Simulation summary

Compound & Space group & Functional & Remark & Net magnetic moment [μB per atom] \\
\hline
BaIn2RuO6 & #194 & DFT (r2SCAN) & the magnetic order is undecided & 0.00 \\